First-principles data

Calculations on CeP2O7 [Pca2_1, no. 29] with r²SCAN (remark: without LO-TO splitting) yield a highest phonon wavenumber at q = 0 (without LO–TO splitting) of 1207 cm-1.
With HSE06, on the structure from r2SCAN, of the electrons alone, at long wavelengths, we obtain for zinc(II) selenocyanate [P2_12_12_1, no. 19] a HSE06 refractive index of 1.722 and a HSE06-calculated refractive-index anisotropy Δn of 0.286.
With r2SCAN+D4, we obtain for AuSbS [Pca2_1, no. 29] a V/N of 24.5 Å³/atom.
With HSE, we obtain for ZnFeInO4 [R3m, no. 160] a computed band gap of 3.01 eV.
Calculations on TiVSnC [P-3m1, no. 164] with r2SCAN+rVV10, for the best-conducting or the mean polarisation yield a lowest plasmon energy (best-conducting or mean polarization) of 16.96 eV.
With r2SCAN with the coupling to phonons, we obtain for RaBaPt2 [P-6m2] a Sommerfeld constant γ from r2SCAN of 2.10 mJ/(mol K²).
Calculations on Hg2MoO2F4 [P1] with r2SCAN+rVV10 yield a theoretical density of 7.11 g/cm³, an energy above the lowest-energy combination of other phases of -15 meV atom⁻¹ and a cohesion energy of 3.85 eV atom⁻¹.
With r2SCAN, for the best-conducting or the mean polarisation, we obtain for B2 YRh (wavelength: 1550, thickness: 10) (remark: above a zero of ε1 at 2.42 eV that is too damped to count) a lowest plasmon energy (best-conducting or mean polarization) of 10.49 eV.